First-principles data

* Ge2SiSe4 (P2_1/c, no. 14): r2SCAN+rVV10 root-mean-square displacement of Ge along one axis at 298 K 0.142 Å, root-mean-square displacement of Si along one axis at 298 K 0.115 Å, root-mean-square displacement of Se along one axis at 298 K 0.128 Å
* HgCd4O5 (C2/m): r²SCAN root-mean-square displacement of Hg along one axis at 298 K 0.087 Å, root-mean-square displacement of Cd along one axis at 298 K 0.084 Å, root-mean-square displacement of O along one axis at 298 K 0.102 Å
* AgGeSbO5 (C2/c, no. 15): r²SCAN root-mean-square displacement of Ag along one axis at 298 K 0.137 Å, root-mean-square displacement of Ge along one axis at 298 K 0.066 Å, root-mean-square displacement of Sb along one axis at 298 K 0.061 Å, root-mean-square displacement of O along one axis at 298 K 0.092 Å
* Cu2RhF6 (Pnnm, no. 58): r²SCAN root-mean-square displacement of Cu along one axis at 298 K 0.107 Å, root-mean-square displacement of Rh along one axis at 298 K 0.090 Å, root-mean-square displacement of F along one axis at 298 K 0.125 Å
* NbPt2 (Immm, no. 71): r²SCAN root-mean-square displacement of Nb along one axis at 298 K 0.060 Å, root-mean-square displacement of Pt along one axis at 298 K 0.061 Å
* SrZnOS (Cmc2_1, no. 36): r²SCAN root-mean-square displacement of Sr along one axis at 298 K 0.096 Å, root-mean-square displacement of Zn along one axis at 298 K 0.096 Å, root-mean-square displacement of O along one axis at 298 K 0.095 Å, root-mean-square displacement of S along one axis at 298 K 0.092 Å
* Na6MnTe4 (P6_3mc, no. 186): r2SCAN+rVV10 root-mean-square displacement of Na along one axis at 298 K 0.188 Å, root-mean-square displacement of Mn along one axis at 298 K 0.138 Å, root-mean-square displacement of Te along one axis at 298 K 0.149 Å
* Ag2BeSnS4 (I-42m, no. 121): r²SCAN root-mean-square displacement of Ag along one axis at 298 K 0.181 Å, root-mean-square displacement of Be along one axis at 298 K 0.113 Å, root-mean-square displacement of Sn along one axis at 298 K 0.101 Å, root-mean-square displacement of S along one axis at 298 K 0.111 Å
* juangodoyite Na2Cu(CO3)2: r²SCAN root-mean-square displacement of Na along one axis at 298 K 0.132 Å, root-mean-square displacement of Cu along one axis at 298 K 0.098 Å, root-mean-square displacement of C along one axis at 298 K 0.101 Å, root-mean-square displacement of O along one axis at 298 K 0.120 Å
* PrCr2Si2C (P4/mmm, no. 123): r²SCAN root-mean-square displacement of Pr along one axis at 298 K 0.063 Å, root-mean-square displacement of Cr along one axis at 298 K 0.062 Å, root-mean-square displacement of Si along one axis at 298 K 0.067 Å, root-mean-square displacement of C along one axis at 298 K 0.067 Å
* CoPt8 (I4/mmm): r²SCAN root-mean-square displacement of Co along one axis at 298 K 0.077 Å, root-mean-square displacement of Pt along one axis at 298 K 0.064 Å
* Zr3N2 (Immm, no. 71): r²SCAN root-mean-square displacement of Zr along one axis at 298 K 0.059 Å, root-mean-square displacement of N along one axis at 298 K 0.065 Å